DFT results

- individual rhodium adatom on the surface of monolayer 1T-PtSe2: r²SCAN+rVV10 shortest adatom–Se bond length at the saddle point of the hop with the lowest activation energy 2.36 Å, zTS − z_top(clean) for the lowest-barrier hop 1.33 Å, Bader charge at the transition state of the lowest-barrier hop 0.19 e, absolute value of the Hirshfeld-projected spin moment on the adatom, easiest-hop TS 0.84 Bohr magnetons